When AlH2(Me-amd) adsorbed on the Al/Ru-terminated (110) surface of RuAl (Me-amd: N,N'-dimethylacetamidinate) is calculated with r2SCAN+rVV10//rev-vdW-DF2 (remark: the same calculation in rev-vdW-DF2 missed its lab check on binding energies; the slab's lower magnetic state isn't used), the harmonic ΔG_ads at 200 °C, 10 Pa is -3.10 eV, the harmonic ΔG_ads at 300 °C, 10 Pa is -2.84 eV and the harmonic ΔG_ads at 400 °C, 10 Pa is -2.58 eV.

When the added Hf atom (originally bonded to 6 F) carrying 4 I (the surface has 4 F fewer) on HfF4(100) with one added HfF4 unit (1.52 nm² cell) is calculated with r2SCAN+rVV10, the Bader net atomic charge (NAC) of Hf is 2.23 e, the total Bader charge of the ligands is -1.96 e, the Δz(Hf), outward positive is 1.23 Å, the shortest surface bond of the Hf atom is 2.16 Å and the remaining surface coordination of the Hf atom, ligands excluded is 2.